Simulation summary

PBE+D3 gives HfCs₂F₆ (space group P3̄m1, No. 164) (remark: the highest polar mode's) a TO phonon at Γ of 451 cm⁻¹.
PET-MAD, harmonic, on a structure that the potential relaxed and DFT didn't predicts that zinc blende BP has a TO phonon at Γ of 802 cm⁻¹. Experimentally, it has a zone-centre TO phonon of 799 cm⁻¹ (zincblende).
LAK gives rock salt KBr a TO phonon at Γ of 128 cm⁻¹. In the lab, KBr (Fm-3m) shows a zone-centre TO phonon of 113 cm⁻¹ (rock-salt, single crystal, from assignment of second-order Raman spectra).
PET-MAD, harmonic, on a structure that the potential relaxed and DFT didn't predicts that AlSb (space group F4̄3m, No. 216) has a TO phonon at Γ of 305 cm⁻¹. Experiment gives it a zone-centre TO phonon of 39.5 meV (single crystal, 300 K, p-type, infrared reflectivity).
PBE+D3 predicts that GaNdO₃ (space group Pnma, No. 62) (remark: the highest polar mode's) has a TO phonon at Γ of 569 cm⁻¹.
B3LYP predicts that cubic TlI (remark: negative for an imaginary frequency, so the structure is unstable in this method) has a TO phonon at Γ of -20.9 cm⁻¹. Measurements on it find a zone-centre TO phonon of 52 cm⁻¹ (CsCl type).
PBE0 predicts that SnZrS₃ (space group Pnma, No. 62) (remark: the highest polar mode's) has a TO phonon at Γ of 342 cm⁻¹.
AM05 predicts that fluorite CdF2 (space group Fm-3m) has a TO phonon at Γ of 205 cm⁻¹. Experimentally, it has a zone-centre TO phonon of 202 cm⁻¹ (fluorite, single crystal, 295 K).
DFT (LDA) gives Al₂Mg₃Si₃O₁₂ (space group Ia3̄d, No. 230) (remark: the highest polar mode's) a TO phonon at Γ of 976 cm⁻¹.
LAK gives sphalerite ZnTe a TO phonon at Γ of 171 cm⁻¹. Measurements on it find a zone-centre TO phonon of 177 cm⁻¹ (sphalerite).
r2SCAN+D4 gives NaCl-type NaI a TO phonon at Γ of 120 cm⁻¹. When it is measured, the zone-centre TO phonon is 117 cm⁻¹ (infrared reflectivity oscillator fit).
HSEsol gives HgCl (space group I4/mmm, No. 139) (remark: the highest polar mode's) a TO phonon at Γ of 248 cm⁻¹.
vdW-DF2 gives cubic GaP a TO phonon at Γ of 320 cm⁻¹. In the lab, it shows a zone-centre TO phonon of 365 cm⁻¹ (zincblende, k = 0).
HSEsol predicts that cubic Co₃O₄ (remark: the highest polar mode's) has a TO phonon at Γ of 705 cm⁻¹.
DFT-HSE06 gives InTe (space group Fm3̄m, No. 225) a TO phonon at Γ of 79.3 cm⁻¹.
HSE06+D3 gives rock-salt EuS (space group Fm-3m) a TO phonon at Γ of 190 cm⁻¹. In experiments on it, the zone-centre TO phonon is 186.5 cm⁻¹ (cubic, 2 K, IR measurement).
RPBE gives CsCl-type CsBr a TO phonon at Γ of 36.6 cm⁻¹. When CsBr (Pm-3m) is measured, the zone-centre TO phonon is 74 cm⁻¹ (CsCl structure, 300 K, inelastic neutron scattering).
DFT-PBEsol predicts that Ge-I has a TO phonon at Γ of 285 cm⁻¹ and a LO phonon at Γ of 285 cm⁻¹. As measured, it has a zone-centre TO phonon of 300 cm⁻¹ (300 K, Raman) and a zone-centre LO phonon of 301 cm⁻¹ (diamond, 298 K).
RPBE predicts that YAG (Al₅Y₃O₁₂) (remark: the highest polar mode's) has a TO phonon at Γ of 739 cm⁻¹.
DFT-PBE gives perovskite TaKO₃ (remark: the highest polar mode's) a TO phonon at Γ of 503 cm⁻¹.
r2SCAN+D3 predicts that normal spinel Al₂MgO₄ (remark: the highest polar mode's) has a TO phonon at Γ of 685 cm⁻¹.
r2SCAN+D4 predicts that YbPO₄ (space group I4₁/amd, No. 141) (remark: the highest polar mode's) has a TO phonon at Γ of 1063 cm⁻¹.
vdW-DF-cx gives rock salt BaSe (space group Fm3̄m, No. 225) a TO phonon at Γ of 110 cm⁻¹. As measured, it has a zone-centre TO phonon of 100 cm⁻¹.
BEEF-vdW gives perovskite MgKF₃ (remark: the highest polar mode's) a TO phonon at Γ of 409 cm⁻¹.
optB88-vdW predicts that AlN (space group F-43m) has a TO phonon at Γ of 646 cm⁻¹. In experiments on it, the zone-centre TO phonon is 655 cm⁻¹ (zincblende).
rev-vdW-DF2 gives rock salt MnO (space group Fm3̄m, No. 225) (remark: the mean of the levels into which its lower symmetry splits it) a TO phonon at Γ of 156 cm⁻¹. Measurements on it find a zone-centre TO phonon of 268 cm⁻¹ (298 K, infrared absorption).
PBEsol+U, on the crystal relaxed again in that gives Mn₃O₄ (space group I4₁/amd, No. 141) (remark: the highest polar mode's) a TO phonon at Γ of 593 cm⁻¹.
LAK gives diamond (C) a TO phonon at Γ of 1342 cm⁻¹ and a LO phonon at Γ of 1342 cm⁻¹. Measurements on it find a zone-centre TO phonon of 1332 cm⁻¹ (diamond, 300 K, Raman) and a zone-centre LO phonon of 1332 cm⁻¹ (diamond).
DFT-r2SCAN gives α-Cr₂O₃ (remark: the highest polar mode's) a TO phonon at Γ of 614 cm⁻¹.
PET-OMat, harmonic, on a structure that the potential relaxed and DFT didn't gives rock salt SrO (space group Fm3̄m, No. 225) a TO phonon at Γ of 197 cm⁻¹. Experiment gives it a zone-centre TO phonon of 227 cm⁻¹.
DFT-r2SCAN gives hexagonal CdSe (remark: the highest polar mode's) a TO phonon at Γ of 165 cm⁻¹. Measurements on it find a zone-centre TO phonon of 5.13 THz.
RPBE gives trigonal ZrLi₂F₆ (remark: the highest polar mode's) a TO phonon at Γ of 454 cm⁻¹.